We ran optB88-vdW//rev-vdW-DF2 on Mo–CO bond cleavage in adsorbed Mo(CO), giving Mo* + CO*, on Mo(321) (remark: the same calculation in rev-vdW-DF2 missed its lab check) and found that its activation barrier from the adsorbed reactant is 0.35 eV.
When IrCl(ads) → Ir(ads) + Cl(ads) on mixed Al/Ir-terminated IrAl(110) is calculated with RPBE//rev-vdW-DF2, the activation barrier from the adsorbed reactant is 0.83 eV.
We ran rev-vdW-DF2 on the reaction cyclo[C(CCH)CCHCHCH]* → cyclo[C(C)CCHCHCH]* + CH* on Al/Ni-terminated NiAl(110) (remark: this method missed its lab check) and found that its activation barrier from the adsorbed reactant is 1.48 eV.
We ran rev-vdW-DF2 on the dissociation of adsorbed Al(CH3)2F into adsorbed Al(CH3)2 and F on Rh(211) (remark: this method missed its lab check; the barrier may be far too high, as the path may not begin at the reactant's lowest pose) and found that its activation barrier from the adsorbed reactant is 1.32 eV and its energy of the transition state relative to the gas-phase reactant is -1.02 eV.
When COOH* → CO2* + H* on C49 TiSi2(021) (Si-terminated, a < c < b setting) is calculated with rev-vdW-DF2 (remark: this method missed its lab check), the activation barrier from the adsorbed reactant is 0.71 eV.
When the dissociation of adsorbed O2 into 2 O adatoms on Ir(111) with PF3 preadsorbed at 2.9 nm⁻² (1.03 nm² of surface per periodic cell) is calculated with optB88-vdW//rev-vdW-DF2 (remark: the same calculation in rev-vdW-DF2 missed its lab check on clean surfaces' barriers), the activation barrier from the adsorbed reactant is 0.11 eV, the reverse activation barrier from the separately adsorbed products is 2.35 eV and the energy of the transition state less that on the clean surface, both relative to the gas is 0.03 eV.
We ran RPBE//rev-vdW-DF2 on the reaction Mo((CH3)3CN)2* → Mo((CH3)3CN)* + (CH3)3CN* on Si-terminated hexagonal MoSi2(10-11) and found that its activation barrier from the adsorbed reactant is 0.38 eV.
We ran r2SCAN+rVV10//rev-vdW-DF2 on the reaction Ru(CH2CHCHCH2)(PhEt)* → Ru(cyclo[C(CHCH3)CHCHCHCHCH])(CH2CHCHCH2)* + H* on Ru(0001) precovered with 0.6 PhEt per nm² (1.59 nm² cell, PhEt: ethylbenzene) (remark: the same calculation in rev-vdW-DF2 missed its lab check on clean surfaces' barriers) and found that its activation barrier from the adsorbed reactant is 0.34 eV, its energy of the transition state relative to the gas-phase reactant is -2.92 eV and its energy of the transition state less that on the clean surface, both relative to the gas is 0.52 eV.